Calculated properties

Within DFT (r2SCAN), RhAsSe (space group P2_13) is found to have a magnetic moment of 0.0 Bohr magnetons per atom.
MgCN2 (space group I-42d) was studied in r²SCAN+rVV10, where its magnetic moment equals 0.0 Bohr magnetons per atom.
Within optB86b-vdW, Ga3Te2S (space group Cmcm) is found to have a magnetic moment of 0.0 Bohr magnetons per atom.
KRh2Sb2 (space group Pnma) was studied in r²SCAN+rVV10, where its magnetic moment equals 0.0 Bohr magnetons per atom.
Within r²SCAN+rVV10, LiAuF4 (space group Cmc2_1) is found to have a magnetic moment of 0.0 Bohr magnetons per atom.
Sr4CdSn11O16 (space group P1) was studied in DFT (r2SCAN), where its magnetic moment equals 0.0 Bohr magnetons per atom.
Rb2Ce2Ti3O10 (space group Cmce) was studied in hybrid DFT (HSE06) (remark: the magnetic order is undecided), where its magnetic moment equals 0.0 Bohr magnetons per atom.
Within DFT (r2SCAN), BaScHfAsSe3 (space group Pnma) is found to have a magnetic moment of 0.0 Bohr magnetons per atom.
Within r²SCAN+rVV10, Ba2La8Al2Sb2O3 (space group P4/mmm) is found to have a magnetic moment of 0.0 Bohr magnetons per atom.
NiMo3F20 (space group P-1) was studied in r²SCAN+U+rVV10 (remark: the magnetic order is undecided), where its magnetic moment equals 0.1 Bohr magnetons per atom.
Within DFT (PBEsol), MgZrN2 (space group I4_1/amd) is found to have a magnetic moment of 0.0 Bohr magnetons per atom.
RaTe (space group P6_3/mmc) was studied in r²SCAN+rVV10, where its magnetic moment equals 0.0 Bohr magnetons per atom.
Within DFT (r2SCAN), Sc2Fe3Co (space group P-43m) is found to have a magnetic moment of 1.1 Bohr magnetons per atom.
Within hybrid DFT (HSE06), Na2ZnSiO4 (space group Pc) is found to have a magnetic moment of 0.0 Bohr magnetons per atom.
Within r²SCAN+rVV10, HgIn6Te4 (space group P-1) is found to have a magnetic moment of 0.0 Bohr magnetons per atom.
Within r²SCAN+rVV10, Cs2Mg25H52 (space group C2/m) is found to have a magnetic moment of 0.0 Bohr magnetons per atom.
Within DFT (r2SCAN), BaSrCu4Te4 (space group P21/m) is found to have a magnetic moment of 0.0 Bohr magnetons per atom.
Na2CuVO4 (space group Pmn2_1) was studied in DFT (r2SCAN), where its magnetic moment equals 0.0 Bohr magnetons per atom.
Ba3Y2Zr2Si16N28 (space group Cm) was studied in DFT (r2SCAN), where its magnetic moment equals 0.0 Bohr magnetons per atom.
Y5IrSn3 (space group P6_3/mcm) was studied in DFT (r2SCAN) (remark: the magnetic order is undecided), where its magnetic moment equals 0.0 Bohr magnetons per atom.
Cs2MgTe2 (space group P4_2/mnm) was studied in r²SCAN+rVV10, where its magnetic moment equals 0.0 Bohr magnetons per atom.
LiVO2 (space group Cm) was studied in r²SCAN+rVV10 (remark: the magnetic order is undecided), where its magnetic moment equals 0.0 Bohr magnetons per atom.
Pb2NiF6 (space group P4_2/ncm) was studied in r²SCAN+U, where its magnetic moment equals 0.0 Bohr magnetons per atom.
Within DFT (r2SCAN), Hf24ZrSi7O64 (space group P-42m) is found to have a magnetic moment of 0.0 Bohr magnetons per atom.